Calculations on interstitial H near the interface of SiO2 on Si(111) (5.3 Å into the amorphous SiO2 from interface 2, bonded to 1 O at charge +1, bonded to 1 Si at charge -1) with r2SCAN (remark: one site in one model; shallow levels aren't counted) yield a preferred charge state for a Fermi level at the Si valence-band edge of 1 e and a q(E_F = E_C), Si of -1 e.